Compound; Space group; System; Functional; Result; observed
CsLiCdTe2; I-4m2; -; MN15-L; hole mass (harmonic mean over directions) 0.519 m_e; -
IGZO (InGaZnO4); R3m; uniaxial ε_[11-20] = -4.5%, ε⊥ = 0; HSE; "theoretical smallest direct gap 3.131 eV; energy relative to the unstrained cell 21.47 meV/atom; uniaxial stress, positive in tension -13.59 GPa"; unstrained InGaZnO4 (R-3m): band gap 3.5 eV (single crystal)
EuIr3B2; P6/mmm; -; GGA-PBEsol; bulk modulus 251 GPa; -
Al5P2AsSb2; R3m; -1% (0001) biaxial strain; r²SCAN; volume 24 Å³ per atom; -